In the lab, ZrCl4 (P2/c) shows a formation enthalpy of -233 kcal/mol (298 K).
Q: What does RPBE give for ZrCl4 [C2/c] (remark: doubtful: it includes the strain energy of another functional's geometry)?
A: The E_f is -1.78 eV per atom.

Task: estimate the GGA-PBE result for orthorhombic CoPd [Pmm2] (NSP calculation).
Answer: DOS near E_F (about ±0.2 eV) 2.851 states/eV per atom

Task: estimate the PBE+U result for tetragonal Gd4NiAs [P4/mcc].
Answer: E_f -0.52 eV per atom

Q: What does MACE-MPA-0 (machine-learned potential) give for Sr2SnTiO6 [I4/m]?
A: The atomic volume is 12.9 Å3/atom.

Task: estimate the GGA-PBE result for hexagonal WCrSe4 [P-6m2] (remark: doubtful: it includes the strain energy of another functional's geometry).
Answer: E_f -0.49 eV per atom

Task: estimate the LDA result for BaPbZr2O6 [P4/mmm] (-0.5% biaxial strain in the (001) plane).
Answer: strain energy 0.903 meV/atom and direction-averaged in-plane stress σ_ip (positive for tension) -2.074 GPa

Task: estimate the GGA-PBEsol result for rhombohedral MgZnO2 [R3m] (external pressure of 4 GPa).
Answer: change in cell volume -2.792 %

Q: What does GGA-PBEsol give for tetragonal Co3Au3Sb2 [P4mm]?
A: The atomic volume is 15.7 Å3/atom.